We ran HSE06@PBE on cubic Rb2S(111) surface (18.1 Å film) and found that its ionization energy is 3.64 eV.

We ran DFT-r2SCAN on BAlAsSb(11-20) surface in R3m (7.8 Å film) (remark: doubtful: it includes the strain energy of another functional's geometry) and found that its surface energy is 0.85 J/m2.

We ran DFT-PBEsol on Ge3C(11-20) surface in P3m1 (3.6 Å film) and found that its mean distance to the nearest neighbour is 2.067 Å, its distance between the film's outermost nuclei is 2.982 Å and its shortest distance between two atoms is 1.847 Å.

When LaB6(111) surface in Pm-3m (11.9 Å film) is calculated with PW91, the theoretical band gap is 0.00 eV.